Calculated properties

Formula & System & Functional & Result \\
\hline
the transition state of the gas-phase ligand exchange Ni(acac)2 + SiH3N(CH3)2 → Ni(N(CH3)2)(acac) + SiH3OC(CH3)(CHC(CH3)(O)) & triplet path, step 1 of 2; acac: acetylacetonate & ωB97X-D3(BJ) & Si-O bond distance (bond that forms during the reaction) 1.77 angstrom; Si-O MBO (bond formed on reaction) 0.72 \\
second transition state for Si–O bond cleavage by aqueous F⁻ in the SiO$_{2}$ cluster model Si(OH)F$_{2}$-OSiH$_{3}$ & 4 further explicit waters, etchant at 1 mol/L, associative path; at this point: Si-O forms & B3LYP-D4/C-PCM & Si–O distance to the leaving group 1.668 angstrom; abs(ν$_{imag}$) 58 cm⁻¹; forming Si–O bond distance 2.705 angstrom; angle between the incoming and leaving groups at the reaction center 175 degrees \\
the second transition state in the aqueous cleavage of the Si-O bond of Si(GeH3)3-OH (a cluster model of SiGe) by OH⁻ & 3 further explicit waters, etchant at 1 mol/L, associative path; at this point: Si-O breaks and H transfer & B3LYP-D4/C-PCM & Si–O distance to the leaving group 2.556 angstrom; abs(ν$_{imag}$) 89 cm⁻¹ \\
second intermediate in the aqueous cleavage of the Si-O bond of Si(OSiH3)(OH)F-OSiH3 (a cluster model of SiO2) by two HF & 3 further explicit waters, etchant at 1 mol/L, its parts already together, associative path; at this point: adduct & B3LYP-D4/C-PCM & Si–O distance to the leaving group 1.866 angstrom \\
reactant complex of the gas-phase reaction MoO2(acac)2 + SiH(NH2)3 → MoH(O)2(acac) + Si(NH2)3(OC(CH3)(CHC(O)(CH3))) & singlet; second reactant: a molecular model of a hydride on nitride; surface modeled: silicon nitride; acac: acetylacetonate & ωB97X-D3(BJ) & Si-O bond distance (bond that forms during the reaction) 3.94 angstrom; Si-O MBO (bond formed on reaction) 0.00 \\
transition state of the gas-phase ligand exchange MoO2(acac)2 + SiH2Cl2 → MoO2(acac)Cl + SiH2ClOC(CH3)(CHC(CH3)(O)) & singlet path; acac: acetylacetonate & ωB97X-D3(BJ) & forming Si–O bond length 1.86 angstrom; Mayer bond order of the forming Si-O bond 0.63 \\
the first transition state in the aqueous cleavage of the Si-O bond of Si(OSiH3)(OH)2-OSiH3 (a cluster model of SiO2) by H3PO4 & 2 further explicit waters, etchant at 1 mol/L, associative path; at this point: Si-O forms & B3LYP-D4/C-PCM & Si–O distance to the leaving group 1.677 angstrom; abs(ν$_{imag}$) 101 cm⁻¹; forming Si–O bond distance 2.202 angstrom; angle between the incoming and leaving groups at the reaction center 179 degrees \\
the first transition state in the aqueous cleavage of the Si-O bond of Si(OSiH3)F2-OSiH3 (a cluster model of SiO2) by acid hydrolysis with H3O⁺ & no further explicit waters, etchant at 1 mol/L, associative path; at this point: Si-O forms and H transfer & B3LYP-D4/C-PCM & Si–O distance to the leaving group 1.723 angstrom; abs(ν$_{imag}$) 146 cm⁻¹; forming Si–O bond distance 2.322 angstrom; angle between the incoming and leaving groups at the reaction center 73 degrees \\
the first intermediate in the aqueous cleavage of the Si-O bond of SiF3-OSiH3 (a cluster model of SiO2) by water & 1 further explicit water, in pure water, associative path; at this point: adduct & B3LYP-D4/C-PCM & Si–O distance to the leaving group 1.629 angstrom \\
the first intermediate in the aqueous cleavage of the Si-O bond of SiF3-OSn(OH)3 (a cluster model of a silicate of Sn) by OH⁻ & 3 further explicit waters, etchant at 1 mol/L, associative path; at this point: adduct & B3LYP-D4/C-PCM & Si–O distance to the leaving group 1.630 angstrom \\
the first transition state in the aqueous cleavage of the Si-O bond of Si(CH3)2(OH)-OSi(OH)3 (a cluster model of a low-k organosilicate) by water (helped by NH3) & 3 further explicit waters, etchant at 1 mol/L, associative path; at this point: Si-O forms and H transfer & B3LYP-D4/C-PCM & Si–O distance to the leaving group 1.664 angstrom; abs(ν$_{imag}$) 832 cm⁻¹; forming Si–O bond distance 2.102 angstrom; angle between the incoming and leaving groups at the reaction center 81 degrees \\
first transition state in the aqueous cleavage of the Si-O bond of Si(OH)3-OH by water (helped by F⁻) & 3 further explicit waters, etchant at 1 mol/L, associative path; at this point: Si-O forms and 2 H transfers & B3LYP-D4/C-PCM & Si–O distance to the leaving group 1.690 angstrom; abs(ν$_{imag}$) 562 cm⁻¹; forming Si–O bond distance 1.875 angstrom; angle between the incoming and leaving groups at the reaction center 90 degrees \\
intermediate of the gas-phase ligand exchange Rh(C2H4)2(acac) + SiH3N(CH3)2 → Rh(N(CH3)2)(C2H4)2 + SiH3OC(CH3)(CHC(CH3)(O)) & singlet, with both the old and the new bonds; acac: acetylacetonate & ωB97X-D3(BJ) & Si-O bond distance (bond that forms during the reaction) 1.91 angstrom; Si-O MBO (bond formed on reaction) 0.78 \\
homogeneous gas-phase protolytic reaction between Si(CH$_{3}$)(OCH$_{3}$)$_{3}$ and CH$_{3}$OH producing Si(OCH$_{3}$)$_{4}$ and CH$_{4}$ & - & ωB97X-D3(BJ) & length of the new silicon–oxygen bond in the first reaction product 1.63 angstrom; Mayer bond order between the newly bonded Si and O atoms in the first product 1.21; Hirshfeld charge of Si in the first product 0.55 e; newly formed H–C bond distance in product 2 1.10 angstrom; Mayer bond order of the new H-C bond in the second product 1.00 \\
the first transition state in the aqueous cleavage of the Si-O bond of Si(OSiH3)(OH)2-OH (a cluster model of SiO2) by HO2⁻ (keeping its O-O bond) & 3 further explicit waters, etchant at 1 mol/L, associative path; at this point: Si-O forms & B3LYP-D4/C-PCM & Si–O distance to the leaving group 1.653 angstrom; abs(ν$_{imag}$) 126 cm⁻¹; forming Si–O bond distance 2.269 angstrom; angle between the incoming and leaving groups at the reaction center 83 degrees \\
first transition state in the aqueous cleavage of the Si-O bond of Si(OH)3-OH by F⁻ & 6 further explicit waters, etchant at 1 mol/L, associative path; at this point: Si-F forms & B3LYP-D4/C-PCM & Si–O distance to the leaving group 1.654 angstrom; abs(ν$_{imag}$) 181 cm⁻¹; forming Si–F bond distance 2.228 angstrom; angle between the incoming and leaving groups at the reaction center 80 degrees \\
first intermediate in the aqueous cleavage of the Si-O bond of SiF3-OTi(OH)3 (a cluster model of a silicate of Ti) by HF2⁻ & 3 further explicit waters, etchant at 1 mol/L, associative path; at this point: adduct & B3LYP-D4/C-PCM & Si–O distance to the leaving group 1.644 angstrom \\
fourth transition state in the aqueous cleavage of the Si-O bond of Si(C(CH3)3)(OH)2-OSiH3 (a cluster model of a low-k film or a silane's monolayer) by HF with H3O⁺ & 3 further explicit waters, etchant at 1 mol/L, its parts already together, associative path; at this point: Si-O breaks & B3LYP-D4/C-PCM & Si–O distance to the leaving group 2.396 angstrom; abs(ν$_{imag}$) 104 cm⁻¹ \\
the second intermediate in the aqueous cleavage of the Si-O bond of Si(NH2)(OH)2-OSiH3 (a cluster model of silicon oxynitride) by two HF & 3 further explicit waters, etchant at 1 mol/L, its parts already together, associative path; at this point: adduct & B3LYP-D4/C-PCM & Si–O distance to the leaving group 1.726 angstrom \\